Compound & Space group & Theory & Average volume per atom [Å3/atom] \\
\hline
BaSrZnSi & No. 160 & PET-OMat-S (machine-learned potential) & 34.9 \\